DFT results

1. MgO [Fm-3m], Ti on Mg's site next to a vacancy of O, charge 0, spin 1, about C4v symmetry, nucleus: Mg with 6 O at 2.09 to 2.11 Å, 3.07 Å from the atom with the most spin, mean of 4 alike: HSE06 (remark: the isotropic part lacks core polarization) ²⁵Mg isotropic hyperfine coupling constant -0.34 MHz, b(²⁵Mg) = (A∥ − a)/2 -0.14 MHz